Within DFT-LDA, PbSnO2 in P4/nmm (remark: doubtful: it includes the strain energy of another functional's geometry) is found to have a formation energy from the elements of -1.4 eV atom⁻¹.
InZnAg6 in P4/mmm was studied in DFT (PBEsol) (remark: doubtful: it includes the strain energy of another functional's geometry), where its formation energy from the elements equals 0.0 eV atom⁻¹.
PtNiLiO4 in Pmc2_1 was studied in PBE+U, where its formation energy from the elements equals -1.3 eV atom⁻¹.
Within PET-MAD-S 1.6 (machine-learned potential), K2NCl in P-6m2 is found to have a formation energy from the elements of -1.1 eV atom⁻¹.
lithium niobite in P-6m2 was studied in DFT (PBEsol), where its formation energy from the elements equals -2.0 eV atom⁻¹.
Within r2SCAN meta-GGA, Al3NiPt in P3m1 is found to have a formation energy from the elements of -0.9 eV atom⁻¹.
Within DFT (PBEsol), Cu3Au-type Ag3Au is found to have a formation energy from the elements of 0.0 eV atom⁻¹.
Within DFT (PBEsol), iron palladium in Pm-3m (remark: not the ground state) is found to have a formation energy from the elements of 0.1 eV atom⁻¹.
Within r²SCAN+D3(BJ)-ATM, CdZn3Te4 in P-4m2 is found to have a formation energy from the elements of -0.5 eV atom⁻¹.
Within DFT (PBEsol), orthorhombic CrVO4 in Cmcm is found to have a formation energy from the elements of -2.2 eV atom⁻¹.
Within r2SCAN meta-GGA, cubic RbPbI3 in Pm-3m (remark: doubtful: it includes the strain energy of another functional's geometry) is found to have a formation energy from the elements of -1.2 eV atom⁻¹.
wurtzite cadmium monosulfide in P6_3mc was studied in r²SCAN+D3(BJ), where its formation energy from the elements equals -0.8 eV atom⁻¹. As measured, CdS (P63mc) has a formation enthalpy of -161.9 kJ/mol (single crystal, 298 K).
NiAs-type platinum monobismuthide was studied in DFT-LDA, where its formation energy from the elements equals -0.1 eV atom⁻¹.
Within DFT (PBE), Al6FeSm2P4 in R-3m is found to have a formation energy from the elements of -0.6 eV atom⁻¹.
Within PBE+D3(BJ), low quartz (silicon(IV) oxide) is found to have a formation energy from the elements of -2.7 eV atom⁻¹. As measured, it has a formation enthalpy of -910.7 kJ/mol (c II, 298.15 K, crystalline form stable below 848 K).
Within DFT (PBE), GeSi7 in Cm (remark: doubtful: it includes the strain energy of another functional's geometry) is found to have a formation energy from the elements of 0.0 eV atom⁻¹.
Mo2W5 in Fmmm was studied in PET-OMat-S (machine-learned potential), where its formation energy from the elements equals 0.0 eV atom⁻¹.
Within MACE-MPA-0 (machine-learned potential), Ru2SrCaO6 in Fm-3m is found to have a formation energy from the elements of -1.8 eV atom⁻¹.
Within DFT (PBE), Al4FeHgSe8 in F-43m is found to have a formation energy from the elements of -0.6 eV atom⁻¹.
LaRu3Si2 in P6/mmm was studied in SevenNet-l3i5 (machine-learned potential), where its formation energy from the elements equals -0.7 eV atom⁻¹.
Within RPBE, LiNaS2 in P6_3/mmc is found to have a formation energy from the elements of -0.8 eV atom⁻¹.
Ge2BiSbTe5 in P1 (33% unlike-species pairs, P1 ordering) was studied in DFT (PBE), where its formation energy from the elements equals -0.1 eV atom⁻¹.
Within PBE+U, VNaKF5 in Cmcm is found to have a formation energy from the elements of -3.1 eV atom⁻¹.
GaIn3O6 in R3 was studied in SevenNet-l3i5+D3(BJ) (machine-learned potential), where its formation energy from the elements equals -1.7 eV atom⁻¹.
Within r²SCAN+rVV10, SrCaTa2O6 in Imm2 (remark: doubtful: it includes the strain energy of another functional's geometry) is found to have a formation energy from the elements of -3.2 eV atom⁻¹.
Within DFT (PBE), Al3P2As in P3m1 is found to have a formation energy from the elements of -0.6 eV atom⁻¹.
Within PBE+D3(BJ), WTaSe2Te2 in P3m1 is found to have a formation energy from the elements of -0.4 eV atom⁻¹.
AgGaCl4 in C2/m was studied in PBE+D3(BJ), where its formation energy from the elements equals -0.9 eV atom⁻¹.
Na2TaNO6 in R32 was studied in DFT (PBE) (remark: doubtful: it includes the strain energy of another functional's geometry), where its formation energy from the elements equals -1.3 eV atom⁻¹.
Nb2HfO6 in C222 was studied in rev-vdW-DF2 (remark: doubtful: it includes the strain energy of another functional's geometry), where its formation energy from the elements equals -2.7 eV atom⁻¹.
Within WC, iron monoarsenide in P6_3/mmc (initially P63/mmc) (remark: doubtful: it includes the strain energy of another functional's geometry) is found to have a formation energy from the elements of -0.1 eV atom⁻¹. When FeAs (westerveldite, Pnma) is measured, the formation enthalpy is -43.51 kJ/mol (298.15 K).
Within r2SCAN meta-GGA, cubic LaAlO3 in Pm-3m is found to have a formation energy from the elements of -3.6 eV atom⁻¹. Experiment gives LaAlO3 (perovskite, R-3c) a formation enthalpy of -1801.6 kJ/mol (298 K).